* Sr2GaSiP in P2_1/m, antisite Ga on the Sr sublattice (GaSr), Wyckoff 2e, x = 0.18, y = 0.25, z = 0.4: r2SCAN+rVV10 with HSE06 band edges (+1/0) charge transition level above the VBM 0.43 eV, (+1/0) charge transition level below the CBM 0.01 eV
* cesium lithium titanium oxide (Cs3LiTi7O16) in P1, F substituting for O (FO), at (0.15, 0.44, 0.23), Wyckoff 1a: r2SCAN with HSE06 band edges (remark: further charges may be stable; Its formation energy is below zero at every Fermi level, so either the crystal takes up this defect in bulk, or a competing phase that would limit it isn't listed) (+1/0) charge transition level above the VBM 3.68 eV, (+1/0) charge transition level below the CBM 0.88 eV